{"formula": "monoclinic hafnia", "case": "Se on the O site (Se_O), charge +3, spin 1/2, on the O site with 3 Hf at a mean 2.08 Å, about C1 symmetry, nucleus: Hf with 6 O at 2.00 to 2.30 Å and 1 Se at 2.55 Å, 2.55 Å from the atom with the most spin", "xc": "HSE06", "remark": "this charge is never the stable one; the isotropic part lacks core polarization", "principal ¹⁷⁷Hf hyperfine value (smallest in size) [MHz]": -6.56, "principal ¹⁷⁷Hf hyperfine value (middle in size) [MHz]": -8.13, "principal ¹⁷⁷Hf hyperfine value (largest in size) [MHz]": -9.35}